Computed values

Task: estimate the r2SCAN+rVV10 result for a freestanding corundum-type Ga2O3 (α phase, R-3c) nanosheet with (10-10) faces and a thickness of 10 cation layers (H2O adsorbed on both surfaces at 7 per 67 Å² each, indexed to lattice parameters 5.0, 5.0 and 13.4 Å) (remark: not checked against measurements; some molecules are loosely bound and turn easily; sensitive to the arrangement of H).
Answer: effective coordination number in cation layer 1 (counted from the face with the higher vacuum level) 5.7, effective coordination number in cation layer 2 (counted from the face with the higher vacuum level) 5.7, effective coordination number in cation layer 3 (counted from the face with the higher vacuum level) 5.7, effective coordination number in cation layer 4 (counted from the face with the higher vacuum level) 5.7, effective coordination number in cation layer 5 (counted from the face with the higher vacuum level) 5.7 and effective coordination number in cation layer 6 (counted from the face with the higher vacuum level) 5.7